Simulation summary

With ωB97X-D3(BJ), we obtain for the gas-phase ligand exchange Sc(C2H5)Br2 + Zn(C2H5)2 → Sc(C2H5)2Br + Zn(C2H5)Br a Sc-Br distance (reacting bond in the first reactant) of 2.45 Å, a Sc-Br Mayer bond order (reacting bond in the first reactant) of 1.01, a Hirshfeld charge on the Sc in the first reactant of 0.55 e, a Zn-C distance (reacting bond in the second reactant) of 1.96 Å, a Zn-C Mayer bond order (reacting bond in the second reactant) of 0.97 and a Hirshfeld charge on the Zn in the second reactant of 0.48 e.